reaction Al(N(CH3)2)3* → Al(N(CH3)2)2* + N(CH3)2* on Al-terminated RuAl(100) precovered with 2.5 (Cp) per nm², surface cell area 1.61 nm² / RPBE//rev-vdW-DF2 (remark: the reactant is unbound in this method, so this means little; the top lies below the separated reactants or products) / E_a from the adsorbed reactant: -0.06 eV
regular O atom near the interface of SiO2 on the polar faces of 4H-SiC, 0.9 Å into the amorphous SiO2 from interface 1, the Si face, (0001), of 4H-SiC against SiO2, total charge +1, reaction: H in a bond of the channel → H on the interface's O / HSE06 + transition-state theory with a kT/h prefactor (remark: one path at one site in one model; not checked against measurements) / log10 of the ZPE-corrected reverse rate constant in s⁻¹ at 125 °C: 0.1 / log10 of the ZPE-corrected reverse rate constant in s⁻¹ at 400 °C: 5.6
second intermediate in the aqueous cleavage of the Si-Sb bond of SiF3-SbH2 (a cluster model of antimony-doped silicon) by OH⁻, 3 further explicit waters, etchant at 1 mol/L, associative path; at this point: with the bond broken and a new group on the center / ωB97M-V/SMD//B3LYP-D4 / net atomic charge of the silicon centre from intrinsic atomic orbitals: 2.12 e / partial charge on the leaving antimony from intrinsic atomic orbital analysis: -0.57 e / Wiberg bond index (WBI) for the new Si-O bond: 0.90
w-Al0.67Sc0.33N(0001) capacitor (Pt(111) electrodes, shorted, V = 0), 8 cation planes thick, ordered alloy with zigzag chains of the rarer cation, fcc Pt strained to fit the film, abrupt single-domain model, with Mo in place of the metal of the electrode's first plane at its top interface, polarized toward the top interface, at the interface that the polarization points toward / r2SCAN+rVV10 (remark: not checked against measurements; an electrode reconstructed) / d_int (last cation plane of the film to first plane of the electrode): 2.60 Å / corrugation of the electrode plane nearest the film: 0.23 Å / Bader charge per unit area of the electrode half nearer the interface: -2.20 e/nm² / avg. Bader charge, outermost film N: -2.22 e / furthest extent of the film's nitrogen beyond its last cation layer towards the electrode: -0.47 Å